DFT results

BeHgZn2Se4 (R3m, rhombohedral); HSE06 hybrid DFT; calculated lowest direct bandgap 1.416 eV; orientationally averaged effective hole mass (harmonic average) 0.362 m₀